Simulation summary

1. H-terminated Si(111) (one H per surface Si atom), band of the scissor of CH2 bonded to C and N (mixed with the antisymmetric deformation of CH3 bonded to C; 2 modes per cell) at the reacting site after the step Si-H* + Hf(NEtMe)4 → Si-Hf(NEtMe)3* + HNEtMe, cell area 1.2 nm²: DFT-PBEsol (remark: not checked against measurements; the product may have lower forms) IR intensity per cell with the field normal to the surface 0.5 km/mol
2. a-In–Ga–Zn–O with cation ratio In:Ga:Zn = 1:4:1, Ga atom (bonded to 5 O; 2.92 Å from the defect) at interstitial H (charge -1; as a hydroxyl; nearest metals Ga at 2.3 Å, Ga at 2.5 Å, Ga at 2.5 Å, Ga at 2.9 Å and In at 3.3 Å): LAK on r2SCAN geometries (remark: such values missed their lab check; a learned potential made the glass; metals trap two of the electrons, and in HSE06 such forms are almost never as stable as charge +1; includes a lasting rearrangement of the glass) C_Q (e²qQ/h) of ⁷¹Ga -20.2 MHz
3. clean (10-10) surface of β-Si3N4, Ga atom (in CH3Ga; bonded to C, and to 2 N of the surface) of reacted GaMe3 (split into CH3Ga (on N) and 2 × CH3 (on Si)), at a coverage of 0.76/nm²: HSE06 ΔSCF on r2SCAN+rVV10 geometries (remark: not checked against measurements; other products may be lower) XPS shift ΔEB of Ga 2p3/2 relative to Ga with 3 C neighbours in trimethylgallium vapour 0.75 eV
4. a-In–Ga–Zn–O with cation ratio In:Ga:Zn = 3:2:1, O atom (bonded to 1 In and 2 Ga; 3.91 Å from the defect) at interstitial H (charge +1; as a hydroxyl; nearest metals Ga at 2.4 Å, Zn at 2.4 Å, Zn at 2.6 Å, In at 2.6 Å and In at 2.7 Å): DFT-r2SCAN (remark: such values missed their lab check; a learned potential made the glass) C_Q (e²qQ/h) of ¹⁷O 4.51 MHz, asymmetry ηQ of the quadrupole coupling tensor 0.37